DFT results

optB88-vdW//rev-vdW-DF2 run on MoH(CO)(ads) on Mo(110) (remark: the same calculation in rev-vdW-DF2 missed its lab check) finished: energy of formation from Mo(s), CH4(g), H2O(g) and H2(g) = 0.76 eV
r2SCAN+rVV10//rev-vdW-DF2 run on CHCHCHC adsorbate on the Si termination of TiSi(210) (axis convention b < c < a) (remark: the same calculation in rev-vdW-DF2 missed its lab check) finished: formation energy w.r.t. CH4(g) + H2(g) = 4.56 eV
DD-PBE0 run on interstitial O2 in amorphous In-Ga-O (In:Ga = 2:1), at a site next to a void, relaxing in charge state 0 to triplet O2 with one O–In bond of 2.62 Å and the other O not bonded to any metal, Fermi level at the CBM, relative to O2 gas (remark: a learned potential made the glass; not checked against measurements, and a related check on crystals missed; without dispersion; one site in one model) finished: formation energy of the defect in the 0 charge state = 1.42 eV, formation energy of the defect in the -1 charge state = 0.54 eV, formation energy of the defect in the -2 charge state = -0.01 eV
HISS run on a-HfO2/a-InGa3Zn2O8 interface with a nearby oxygen vacancy, layer: amorphous InGa3Zn2O8, distance from interface 1: 5.0 Å, bonded atoms: 2 Ga + 1 Zn, Fermi level: VBM of a-InGa3Zn2O8, reference: O2 molecules (remark: one site in one model; includes a wider rearrangement of the stack; a lower structure may be missing; not checked against measurements) finished: formation energy, charge state +2 = -4.43 eV
HSE06 (relaxed in HSE06) run on interstitial F in non-crystalline Ga-Zn oxide of metal ratio Ga:Zn = 2:1, site of a twofold-coordinated fluoride anion at charge -1, F–Ga and F–Zn distances of 1.92 and 2.10 Å respectively, Fermi energy at the conduction band edge, with respect to ½F2 (remark: a learned potential made the glass; not checked against measurements; one site in one model) finished: formation energy of the defect in the -1 charge state = -3.67 eV
RPBE//rev-vdW-DF2 run on H adatom on Ni(111) (remark: the same calculation in rev-vdW-DF2 missed its lab check) finished: ΔEf (vs. H2(g)) = -0.38 eV
DFT-HSE06 run on interstitial N2 in amorphous In-Ga-O (In:Ga = 1:1), at a site beside a void where it rests at charge 0 as an N2 molecule, with N bonded to In at 2.60 Å, and N bonded to Ga at 2.28 Å, Fermi level at the conduction band minimum, against N2 gas (remark: a learned potential made the glass; not checked against measurements; without dispersion; one site in one model) finished: formation energy of the defect in the 0 charge state = 0.86 eV
RPBE//rev-vdW-DF2 run on Al(C2H5)3Br on the Al-terminated (110) surface of Al3Ti (remark: the same calculation in rev-vdW-DF2 missed its lab check) finished: energy of formation from Al(s), HBr(g), CH4(g) and H2(g) = 3.75 eV
rev-vdW-DF2 run on CH2C(C)CH(ads) on Ru(0001) (remark: this method missed its lab check) finished: formation energy w.r.t. CH4(g) + H2(g) = 3.92 eV
optB88-vdW//rev-vdW-DF2 run on SiI2N(C(CH3)(NCH(CH3)2))(CH(CH3)2) adsorbed on Ni-terminated δ-Ni2Si(100) (axes b < a < c) (remark: the same calculation in rev-vdW-DF2 missed its lab check) finished: formation energy, gas references CH4, NH3, SiH4, HI and H2 = 1.87 eV
r2SCAN+rVV10//rev-vdW-DF2 run on adsorbed B atom on NiAl(110) with mixed Al–Ni termination (remark: the same calculation in rev-vdW-DF2 missed its lab check) finished: formation energy w.r.t. BH3(g) + H2(g) = -0.46 eV
optB88-vdW//rev-vdW-DF2 run on Ti(cyclo[CCHCHCHCH])Cp adsorbed on Si-terminated C54-TiSi2(111) (remark: the same calculation in rev-vdW-DF2 missed its lab check) finished: reaction energy of formation from solid titanium, gaseous CH4 and gaseous H2 = 8.75 eV
optB88-vdW//rev-vdW-DF2 run on N adatom on the Rh(111) surface with an initial F areal density of 11.9 nm⁻², lateral cell area: 1.01 nm² (remark: the same calculation in rev-vdW-DF2 missed its lab check on clean surfaces) finished: formation energy w.r.t. NH3(g) + H2(g) = 1.25 eV, coverage-induced change in adsorption energy from the clean surface (positive if weaker) = 0.89 eV
HISS run on N occupying the oxygen site in amorphous 2:1:2 In-Ga-Zn oxide, Fermi level at the conduction band edge, reference states ½N2 and ½O2, oxygen site with original nearest neighbors Ga (1.82 Å) and In (2.17, 2.27, 2.31 Å) (remark: a learned potential made the glass; not checked against measurements, and a related check on crystals missed; a single hole may be bound too weakly; one site in one model) finished: formation energy of the defect in the 0 charge state = 4.95 eV
RPBE//rev-vdW-DF2 run on SiCH2CHCH2 adsorbed on RhSi(011) (MnP type, b < a < c setting) with Si termination (remark: the same calculation in rev-vdW-DF2 missed its lab check) finished: E_f [CH4(g)/SiH4(g)/H2(g) reference] = 2.65 eV
HISS run on O vacancy near the interface of a SiO2 layer on top of Si3N4, at a depth of 5.2 Å in amorphous SiO2 from interface 2, 2-fold coordinated by Si, EF = E_VBM of a-Si3N4, relative to molecular O2 (remark: one site in one model; not converged with the cell's size; not checked against measurements) finished: formation energy, charge state +2 = 3.89 eV
HISS run on amorphous indium gallium zinc oxide (In:Ga:Zn = 2:1:3 in atomic ratio) with interstitial hydrogen, site-averaged, Fermi level at the conduction band minimum (n-type limit), ½H2 reference (remark: a learned potential made the glass; not checked against measurements; some of its traps are shallow in r2SCAN, and may ionise in a larger cell) finished: formation energy of the defect in the -1 charge state = 0.44 eV
r2SCAN+rVV10//rev-vdW-DF2 run on adsorbed IrCl(CO) on Al/Ir-terminated IrAl(110) (remark: the same calculation in rev-vdW-DF2 missed its lab check) finished: formation energy with Ir(s), CH4(g), H2O(g), HCl(g) and H2(g) as reference species = 0.79 eV
DFT-r2SCAN run on an O vacancy near the interface of amorphous Al2O3 on amorphous SiO2, 0.5 Å into the amorphous Al2O3 from interface 2, at a site bonded to 3 Al, Fermi level at the VBM of amorphous Al2O3, against O2 molecules (remark: one site in one model; not checked against measurements) finished: formation energy, charge state 0 = 5.98 eV
DFT-HSE06 run on Cl occupying the oxygen site in amorphous 5:1:6 In-Ga-Zn oxide, threefold O site in the pristine host with Ga at 1.84 Å and In at 2.06 and 2.16 Å, EF = EC, ½Cl2 and ½O2 as references (remark: a learned potential made the glass; not checked against measurements; one site in one model; the ion has left its site, so it's more like an interstitial near a neutral vacancy) finished: formation energy of the defect in the -1 charge state = 3.09 eV
DFT-HSE06 run on an O vacancy near the interface of amorphous HfO2 on amorphous InGaZn4O7, 2.9 Å into the amorphous InGaZn4O7 from interface 2, at a site bonded to 1 Ga + 3 Zn, Fermi level at the VBM of amorphous InGaZn4O7, against O2 molecules (remark: one site in one model; not checked against measurements) finished: formation energy, charge state +1 = 0.90 eV, formation energy, charge state 0 = 3.69 eV
DFT-r2SCAN run on interstitial O2 in amorphous In-Zn-O (In:Zn = 2:1), avg. of sites next to voids, EC − EF = 0, ref. O2(g) (remark: a learned potential made the glass; not checked against measurements, and a related check on crystals missed; without dispersion) finished: formation energy of the defect in the 0 charge state = 0.84 eV, formation energy of the defect in the -1 charge state = 0.46 eV, formation energy of the defect in the -2 charge state = 0.36 eV
optB88-vdW//rev-vdW-DF2 run on Mo(N(CH3)2)3 adsorbed on Si-terminated tetragonal MoSi2(112) precovered with 14.5 Si per nm², lateral cell area: 1.65 nm² (remark: the same calculation in rev-vdW-DF2 missed its lab check on clean surfaces; the surface itself rearranges; an adsorbed state may be short-lived; the search may have missed a lower arrangement of the layer) finished: energy of formation from Mo(s), CH4(g), NH3(g) and H2(g) = 4.63 eV, coverage-induced change in adsorption energy from the clean surface (positive if weaker) = 1.86 eV
DFT-HSE06 run on N occupying the oxygen site in amorphous 1:3:2 In-Ga-Zn oxide, fourfold oxygen site, bonds before substitution 1.86, 1.87 and 2.19 Å to Ga and 2.30 Å to In, εF at the CBM, ½N2 and ½O2 as references (remark: a learned potential made the glass; not checked against measurements, and a related check on crystals missed; one site in one model) finished: formation energy of the defect in the -1 charge state = 3.56 eV
DD-PBE0 run on single N2 molecule in an interstitial position in amorphous InGaZnO4, site next to a void, relaxing at q = 0 to an N2 molecule with no N–metal bonds, Fermi level at the CBM, referenced to gas-phase N2 (remark: a learned potential made the glass; not checked against measurements; without dispersion; one site in one model) finished: formation energy of the defect in the 0 charge state = 0.89 eV
RPBE//rev-vdW-DF2 run on CH2CNCH2 adsorbed on Cu(111) (remark: the same calculation in rev-vdW-DF2 missed its lab check) finished: E_f [CH4(g)/NH3(g)/H2(g) reference] = 6.15 eV
rev-vdW-DF2 run on C2(ads) on PtSi(011) (b < a < c setting) with outermost Si layer (remark: this method missed its lab check) finished: formation energy w.r.t. CH4(g) + H2(g) = 5.06 eV
DFT-r2SCAN run on interstitial F in amorphous Ga-Zn oxide (Ga:Zn = 5:1), at a site where it rests at charge -1 as a fluoride ion, with F bonded to Ga at 2.08 Å, Ga at 2.13 Å, Fermi level at the conduction band minimum, against ½F2 (remark: a learned potential made the glass; not checked against measurements; one site in one model) finished: formation energy of the defect in the -1 charge state = -3.89 eV
RPBE//rev-vdW-DF2 run on HCO adsorbed on Pt(111) (remark: the same calculation in rev-vdW-DF2 missed its lab check) finished: E_f [CH4(g)/H2O(g)/H2(g) reference] = 1.85 eV
r2SCAN+rVV10//rev-vdW-DF2 run on adsorbed BN on Al/Co-terminated CoAl(110) (remark: the same calculation in rev-vdW-DF2 missed its lab check; the slab's lower magnetic state isn't used) finished: E_f [BH3(g)/NH3(g)/H2(g) reference] = -1.09 eV
DD-PBE0 run on self-trapped holes (a peroxide at charge +2) in amorphous In-Zn oxide (In:Zn = 1:5), on atoms within a few Å of an O site at the top of the valence band, originally bonded to Zn at 1.93 Å, Zn at 1.94 Å, Zn at 1.97 Å, Zn at 2.49 Å, Fermi level at the conduction band minimum, against the perfect film (remark: a learned potential made the glass; not checked against measurements, and a related check on crystals missed; one site in one model) finished: formation energy of the defect in the +2 charge state = 3.13 eV
DD-PBE0 run on interstitial O2 in amorphous In-Zn-O (In:Zn = 1:2), void-adjacent site where it sits as triplet O2 in charge state 0, neither O bonded to a metal, EF at the CBM, relative to O2 gas (remark: a learned potential made the glass; not checked against measurements, and a related check on crystals missed; without dispersion; one site in one model) finished: formation energy of the defect in the 0 charge state = 1.25 eV, formation energy of the defect in the -1 charge state = 0.41 eV, formation energy of the defect in the -2 charge state = -0.61 eV